Compound  Space group  Method  Orientationally averaged electronic relative permittivity εr,∞  n_avg (long-wavelength limit, mean over directions)
monoclinic InBiSb₂O₆  Pc  PBEsol  5.040  2.245